Computed values

crystal  space group  method  average electron effective mass [m_e]
USr2K3Se6  C2/m, #12  r2SCAN+rVV10  6.40